Calculated properties

According to DFT (PBEsol), BaCu2HfSe4 [I222] has a V/N of 25.5 Å³ per atom.